Task: estimate the ωB97M-V//ωB97X-D3(BJ) result for gaseous PS2 (name: phosphorus disulfide).
Answer: change in the anion's energy on relaxing from the neutral's geometry -0.48 eV

Task: estimate the ωB97M-V//ωB97X-D3(BJ) result for gaseous CoOBr2 (name: dibromooxocobalt).
Answer: change in the anion's energy on relaxing from the neutral's geometry -0.61 eV

Q: What does ωB97M-V//ωB97X-D3(BJ) give for gaseous VH2 (name: vanadium dihydride)?
A: The change in the anion's energy on relaxing from the neutral's geometry is -0.07 eV.

Task: estimate the ωB97M-V//ωB97X-D3(BJ) result for gaseous FeCp(CO) (name: carbonyl(cyclopentadienyl)iron) (remark: spin-contaminated).
Answer: change in the anion's energy on relaxing from the neutral's geometry -0.22 eV